Calculated properties

Q: What does r²SCAN+rVV10 give for NO on OH-terminated 4H-SiC(0001), all top-layer Si dangling bonds capped by OH (intact molecule, surface coverage 1.02 nm^-2) (remark: an idealized termination)?
A: The distortion energy of the surface on adsorption is 0.01 eV, the adsorbate preparation energy is 0.00 eV, the interaction term of the adsorption energy, with adsorbate and surface in their deformed geometries is -0.18 eV, the ΔE_c,nl on adsorption (nonlocal dispersion term) is -0.09 eV, the ΔE_ZPE on adsorption is 0.02 eV and the highest harmonic ν̃ of the adsorbate is 1949 cm-1.

Task: estimate the LC-ωPBE-D3(BJ)/SMD//B3LYP-D4 result for the aqueous cleavage of the Si-O bond of Si(CH3)(OH)2-OSiH3 (a cluster model of a low-k organosilicate) by H2PO4⁻ (3 further explicit waters, etchant at 1 mol/L, associative path) (remark: this method missed its lab check).
Answer: Gibbs energy of activation at 25 °C taken as the largest increase from the reactants or any preceding minimum 68.5 kJ mol⁻¹ and log10(k_Eyring/s⁻¹) per bond at 25 °C with 1 mol/L etchant 0.8

Q: What does RPBE//rev-vdW-DF2 give for the bond scission of adsorbed HCHO that gives HCO* and H* on platinum (111) (remark: not checked against measurements)?
A: The reaction energy with each species adsorbed separately is -0.94 eV.

Task: estimate the B2GP-PLYP-D3(BJ)//ωB97X-D3(BJ) result for the gas-phase ion-pair formation e⁻ + AcOH → CH3CO⁺ + OH⁻ + e⁻ (parent molecule: acetic acid) (remark: not checked against measurements).
Answer: thermochemical threshold at 0 K 9.75 eV

Q: What does ωB97M-V//ωB97X-D3(BJ) give for the gas-phase dissociation AsMe2(NHMe)⁺ → AsMe2 + NHMe⁺ (rearranged) (remark: not checked against measurements)?
A: The reaction energy for dissociation at 0 K is 1.03 eV.

Q: What does detailed balance with unit sticking on optB88-vdW//rev-vdW-DF2 give for C2H6 adsorbed on Mo/Si-terminated tetragonal MoSi2(110) (remark: the same calculation in rev-vdW-DF2 missed its lab check on binding energies)?
A: The log10(k_d/s⁻¹) for desorption at 200 °C is 10.8, the log10(k_d/s⁻¹) for desorption at 300 °C is 11.4 and the log10(k_d/s⁻¹) for desorption at 400 °C is 11.8.

Task: estimate the harmonic transition-state theory on rev-vdW-DF2 result for the splitting of an adsorbed Si2H6 molecule into 2 SiH3 adspecies on Mo(111) (remark: this method missed its lab check on barriers; it probably has a faster way to split).
Answer: base-10 logarithm of the forward reaction rate constant in s⁻¹ at 200 °C 12.5, base-10 logarithm of the forward reaction rate constant in s⁻¹ at 300 °C 12.5, base-10 logarithm of the forward reaction rate constant in s⁻¹ at 400 °C 12.5, log10 of the backward rate constant in site⁻¹ s⁻¹ at 300 °C and unit coverages -15.0 and log10 of the fraction of gas-phase collisions with the surface that lead to reaction at 300 °C 0.0

Task: estimate the ωB97X-D3(BJ) result for the gas-phase formation of W(SiCl3)F5 and SiCl3F from WF6 and Si2Cl6 by silylation.
Answer: entropy of the singlet transition state relative to the separated reactants at 298 K and 1 bar -181.5 J/(mol K) and zero-point energy correction to the activation enthalpy from separated reactants (singlet pathway) 3.3 kJ mol⁻¹